{"compound": "ScAuIn2", "space_group": "P4/mmm", "method": "r2SCAN", "free-carrier plasma energy without interband screening [eV]": 5.89, "smallest principal value of unscreened ħω_p [eV]": 5.60, "lowest plasmon excitation energy [eV]": 12.23, "plasmonic quality factor −ε_1/ε_2 at 633 nm": 0.17, "solar absorptivity of the opaque material [%]": 37, "T_vis of a 10 nm film [%]": 19}
{"compound": "Hf3Zr3IrBi2", "space_group": "P-62m", "method": "r2SCAN", "free-carrier plasma energy without interband screening [eV]": 3.32, "smallest principal value of unscreened ħω_p [eV]": 1.77, "lowest plasmon excitation energy [eV]": 16.66, "solar absorptivity of the opaque material [%]": 45, "T_vis of a 10 nm film [%]": 22, "bandwidth of hyperbolic dispersion [eV]": 0.00}
{"compound": "AlGaAg2La4", "space_group": "#166", "method": "r2SCAN", "free-carrier plasma energy without interband screening [eV]": 2.55, "lowest plasmon excitation energy [eV]": 11.13, "plasmonic quality factor −ε_1/ε_2 at 633 nm": 0.06, "solar absorptivity of the opaque material [%]": 41, "T_vis of a 10 nm film [%]": 23, "bandwidth of hyperbolic dispersion [eV]": 0.00}
{"compound": "CuPt3Sr2Ge4", "space_group": "#115", "method": "r2SCAN", "free-carrier plasma energy without interband screening [eV]": 4.72, "smallest principal value of unscreened ħω_p [eV]": 3.36, "lowest plasmon excitation energy [eV]": 13.19, "plasmonic quality factor −ε_1/ε_2 at 633 nm": 0.69, "solar absorptivity of the opaque material [%]": 36, "T_vis of a 10 nm film [%]": 38}
{"compound": "Al10Ir2Sr", "space_group": "#63", "method": "r2SCAN", "free-carrier plasma energy without interband screening [eV]": 2.61, "smallest principal value of unscreened ħω_p [eV]": 2.47, "lowest plasmon excitation energy [eV]": 16.69, "solar absorptivity of the opaque material [%]": 41, "T_vis of a 10 nm film [%]": 12, "bandwidth of hyperbolic dispersion [eV]": 0.00}
{"compound": "Zn13K", "space_group": "#226", "method": "r2SCAN", "free-carrier plasma energy without interband screening [eV]": 3.60, "lowest plasmon excitation energy [eV]": 11.07, "plasmonic quality factor −ε_1/ε_2 at 633 nm": 0.46, "solar absorptivity of the opaque material [%]": 30, "T_vis of a 10 nm film [%]": 12, "interband ε_2 averaged over 800–2500 nm": 63}
{"compound": "ordered Ag3In0.5Al0.5", "space_group": "#123", "method": "r2SCAN", "free-carrier plasma energy without interband screening [eV]": 8.21, "plasmonic quality factor −ε_1/ε_2 at 633 nm": 2.2, "solar absorptivity of the opaque material [%]": 18, "T_vis of a 10 nm film [%]": 37, "bandwidth of hyperbolic dispersion [eV]": 0.00, "interband ε_2 averaged over 800–2500 nm": 17}
{"compound": "InPt6Nb", "space_group": "#123", "method": "r2SCAN", "free-carrier plasma energy without interband screening [eV]": 1.96, "smallest principal value of unscreened ħω_p [eV]": 1.85, "lowest plasmon excitation energy [eV]": 23.87, "solar absorptivity of the opaque material [%]": 39, "T_vis of a 10 nm film [%]": 10, "bandwidth of hyperbolic dispersion [eV]": 0.00}
{"compound": "Rh6Y2P", "space_group": "#225", "method": "r2SCAN", "free-carrier plasma energy without interband screening [eV]": 4.34, "lowest plasmon excitation energy [eV]": 11.45, "solar absorptivity of the opaque material [%]": 43, "T_vis of a 10 nm film [%]": 20, "interband ε_2 averaged over 800–2500 nm": 24}
{"compound": "Mo3VNb2", "space_group": "#123", "method": "r2SCAN", "free-carrier plasma energy without interband screening [eV]": 7.69, "smallest principal value of unscreened ħω_p [eV]": 7.01, "lowest plasmon excitation energy [eV]": 11.23, "plasmonic quality factor −ε_1/ε_2 at 633 nm": 0.05, "solar absorptivity of the opaque material [%]": 32, "T_vis of a 10 nm film [%]": 16}
{"compound": "Pd8Nb", "space_group": "#139", "method": "r2SCAN", "free-carrier plasma energy without interband screening [eV]": 4.81, "smallest principal value of unscreened ħω_p [eV]": 4.44, "lowest plasmon excitation energy [eV]": 8.46, "plasmonic quality factor −ε_1/ε_2 at 633 nm": 0.15, "solar absorptivity of the opaque material [%]": 34, "T_vis of a 10 nm film [%]": 13}
{"compound": "La6SeBr8", "space_group": "#148", "method": "r2SCAN+rVV10", "free-carrier plasma energy without interband screening [eV]": 3.10, "smallest principal value of unscreened ħω_p [eV]": 0.27, "lowest plasmon excitation energy [eV]": 3.22, "transparency bandwidth above the plasmon resonance [eV]": 0.00, "solar absorptivity of the opaque material [%]": 52, "T_vis of a 10 nm film [%]": 50}
{"compound": "Ni6Sc5Y", "space_group": "#65", "method": "r2SCAN", "free-carrier plasma energy without interband screening [eV]": 5.73, "smallest principal value of unscreened ħω_p [eV]": 5.60, "lowest plasmon excitation energy [eV]": 13.11, "plasmonic quality factor −ε_1/ε_2 at 633 nm": 0.14, "solar absorptivity of the opaque material [%]": 41, "T_vis of a 10 nm film [%]": 46}
{"compound": "Sc6IrCu5", "space_group": "Cmmm", "method": "r2SCAN", "free-carrier plasma energy without interband screening [eV]": 4.30, "smallest principal value of unscreened ħω_p [eV]": 3.88, "lowest plasmon excitation energy [eV]": 13.14, "plasmonic quality factor −ε_1/ε_2 at 633 nm": 0.36, "solar absorptivity of the opaque material [%]": 42, "T_vis of a 10 nm film [%]": 48}
{"compound": "LaYGe", "space_group": "I4/mmm", "method": "r2SCAN", "free-carrier plasma energy without interband screening [eV]": 2.30, "smallest principal value of unscreened ħω_p [eV]": 1.15, "lowest plasmon excitation energy [eV]": 13.18, "solar absorptivity of the opaque material [%]": 53, "T_vis of a 10 nm film [%]": 31, "bandwidth of hyperbolic dispersion [eV]": 0.00}
{"compound": "Au2Ca5Ge", "space_group": "#140", "method": "r2SCAN", "free-carrier plasma energy without interband screening [eV]": 1.94, "lowest plasmon excitation energy [eV]": 10.70, "plasmonic quality factor −ε_1/ε_2 at 633 nm": 0.18, "solar absorptivity of the opaque material [%]": 45, "T_vis of a 10 nm film [%]": 35, "bandwidth of hyperbolic dispersion [eV]": 0.00}
{"compound": "Au2Pd6Si", "space_group": "#38", "method": "r2SCAN", "free-carrier plasma energy without interband screening [eV]": 4.98, "smallest principal value of unscreened ħω_p [eV]": 4.10, "plasmonic quality factor −ε_1/ε_2 at 633 nm": 0.40, "solar absorptivity of the opaque material [%]": 36, "T_vis of a 10 nm film [%]": 26, "bandwidth of hyperbolic dispersion [eV]": 0.00}
{"compound": "Y4Ca2Sb3N2", "space_group": "#139", "method": "r2SCAN+rVV10", "free-carrier plasma energy without interband screening [eV]": 1.81, "smallest principal value of unscreened ħω_p [eV]": 0.29, "lowest plasmon excitation energy [eV]": 14.43, "solar absorptivity of the opaque material [%]": 69, "T_vis of a 10 nm film [%]": 51, "bandwidth of hyperbolic dispersion [eV]": 0.09}
{"compound": "Al3RuNb12", "space_group": "#47", "method": "r2SCAN", "free-carrier plasma energy without interband screening [eV]": 2.94, "smallest principal value of unscreened ħω_p [eV]": 2.67, "lowest plasmon excitation energy [eV]": 19.63, "plasmonic quality factor −ε_1/ε_2 at 633 nm": 0.25, "solar absorptivity of the opaque material [%]": 33, "T_vis of a 10 nm film [%]": 15}
{"compound": "NbIrZn", "space_group": "Cmcm", "method": "r2SCAN", "free-carrier plasma energy without interband screening [eV]": 4.45, "smallest principal value of unscreened ħω_p [eV]": 4.29, "lowest plasmon excitation energy [eV]": 16.10, "solar absorptivity of the opaque material [%]": 45, "T_vis of a 10 nm film [%]": 22, "bandwidth of hyperbolic dispersion [eV]": 0.00}
{"compound": "In6Pd6Sr", "space_group": "#71", "method": "r2SCAN", "free-carrier plasma energy without interband screening [eV]": 4.25, "smallest principal value of unscreened ħω_p [eV]": 3.24, "lowest plasmon excitation energy [eV]": 11.87, "plasmonic quality factor −ε_1/ε_2 at 633 nm": 0.40, "solar absorptivity of the opaque material [%]": 34, "T_vis of a 10 nm film [%]": 28}
{"compound": "NiCoFe6", "space_group": "#166", "method": "r2SCAN", "free-carrier plasma energy without interband screening [eV]": 6.09, "lowest plasmon excitation energy [eV]": 7.05, "plasmonic quality factor −ε_1/ε_2 at 633 nm": 0.14, "solar absorptivity of the opaque material [%]": 35, "T_vis of a 10 nm film [%]": 20, "bandwidth of hyperbolic dispersion [eV]": 0.00}
{"compound": "AlZn2Au2MgSc2", "space_group": "#115", "method": "r2SCAN", "free-carrier plasma energy without interband screening [eV]": 4.83, "smallest principal value of unscreened ħω_p [eV]": 4.59, "lowest plasmon excitation energy [eV]": 13.16, "plasmonic quality factor −ε_1/ε_2 at 633 nm": 0.35, "solar absorptivity of the opaque material [%]": 42, "T_vis of a 10 nm film [%]": 33}
{"compound": "AlAg2CaS4", "space_group": "#121", "method": "r2SCAN", "free-carrier plasma energy without interband screening [eV]": 2.46, "smallest principal value of unscreened ħω_p [eV]": 1.33, "lowest plasmon excitation energy [eV]": 17.10, "interband transition threshold [eV]": 0.39, "solar absorptivity of the opaque material [%]": 78, "T_vis of a 10 nm film [%]": 80}
{"compound": "Ag2K3Br7", "space_group": "#139", "method": "r2SCAN+rVV10", "free-carrier plasma energy without interband screening [eV]": 2.43, "smallest principal value of unscreened ħω_p [eV]": 0.31, "lowest plasmon excitation energy [eV]": 1.71, "transparency bandwidth above the plasmon resonance [eV]": 0.00, "plasmonic quality factor −ε_1/ε_2 at 633 nm": 0.16, "solar absorptivity of the opaque material [%]": 65}
{"compound": "GaCaSi", "space_group": "#187", "method": "r2SCAN", "free-carrier plasma energy without interband screening [eV]": 4.50, "smallest principal value of unscreened ħω_p [eV]": 3.55, "lowest plasmon excitation energy [eV]": 13.70, "interband transition threshold [eV]": 0.83, "solar absorptivity of the opaque material [%]": 54, "T_vis of a 10 nm film [%]": 43}
{"compound": "HfTi3Sb2", "space_group": "I4mm", "method": "r2SCAN", "free-carrier plasma energy without interband screening [eV]": 3.30, "smallest principal value of unscreened ħω_p [eV]": 2.32, "lowest plasmon excitation energy [eV]": 17.64, "plasmonic quality factor −ε_1/ε_2 at 633 nm": 0.08, "solar absorptivity of the opaque material [%]": 46, "T_vis of a 10 nm film [%]": 33}
{"compound": "BiInZr4N2", "space_group": "#187", "method": "r2SCAN", "free-carrier plasma energy without interband screening [eV]": 4.39, "smallest principal value of unscreened ħω_p [eV]": 2.25, "lowest plasmon excitation energy [eV]": 14.25, "plasmonic quality factor −ε_1/ε_2 at 633 nm": 0.08, "solar absorptivity of the opaque material [%]": 40, "T_vis of a 10 nm film [%]": 23}
{"compound": "CdZr", "space_group": "#129", "method": "r2SCAN", "free-carrier plasma energy without interband screening [eV]": 4.58, "smallest principal value of unscreened ħω_p [eV]": 3.85, "lowest plasmon excitation energy [eV]": 12.87, "solar absorptivity of the opaque material [%]": 40, "T_vis of a 10 nm film [%]": 19, "bandwidth of hyperbolic dispersion [eV]": 0.00}
{"compound": "Mn3ScB2", "space_group": "#191", "method": "r2SCAN", "free-carrier plasma energy without interband screening [eV]": 3.77, "smallest principal value of unscreened ħω_p [eV]": 2.78, "lowest plasmon excitation energy [eV]": 19.37, "solar absorptivity of the opaque material [%]": 48, "T_vis of a 10 nm film [%]": 25, "bandwidth of hyperbolic dispersion [eV]": 0.00}
{"compound": "Cu2IrLa8", "space_group": "#12", "method": "r2SCAN", "free-carrier plasma energy without interband screening [eV]": 2.52, "smallest principal value of unscreened ħω_p [eV]": 2.23, "lowest plasmon excitation energy [eV]": 10.80, "plasmonic quality factor −ε_1/ε_2 at 633 nm": 0.44, "solar absorptivity of the opaque material [%]": 36, "T_vis of a 10 nm film [%]": 23}
{"compound": "CaAu8Zn4", "space_group": "I4/mmm", "method": "r2SCAN", "free-carrier plasma energy without interband screening [eV]": 6.22, "smallest principal value of unscreened ħω_p [eV]": 6.15, "plasmonic quality factor −ε_1/ε_2 at 633 nm": 1.3, "solar absorptivity of the opaque material [%]": 22, "T_vis of a 10 nm film [%]": 28, "bandwidth of hyperbolic dispersion [eV]": 0.00}